Calculations on cubic Co5Zr in F-43m, cubic with EAM (force field) yield a mean atomic volume of 12.6 Å³/atom.

With SOGGA11, we obtain for cubic MoNb2Ni in Fm-3m, cubic (keeping the Nb2MoRu lattice) a compression modulus of 169 GPa.

With DD-PBE0+SOC, we obtain for R-diniobium pentoxide a calculated E_gap of 3.94 eV. When Nb2O5 (phase not stated) is measured, the band gap is 3.4 eV (n-type).

With SCAN+rVV10, we obtain for trigonal N3TiVZr in P3m1, trigonal (remark: doubtful: it includes the strain energy of another functional's geometry) a formation energy of -1.71 eV atom⁻¹.

With MS-B86bl, we obtain for tetragonal BePb3S4 in P4/mmm, tetragonal a formation energy of -0.29 eV atom⁻¹.

Calculations on cubic tungstia with r2SCAN0 yield a calculated direct band gap of 3.806 eV. In experiments on WO3 (P21/c), the smallest direct gap is 3.5 eV (direct optical gap, photoelectrochemical).

With DFT-LDA, we obtain for FeB-type hafnium monosilicide a N(E) within ~0.4 eV of EF of 0.267 states/eV per atom.

With optB88-vdW, we obtain for trigonal Ca2CoO2S2Zn in P3m1, trigonal a maximum spin magnetic moment on a single atom of 2.400 μ_B.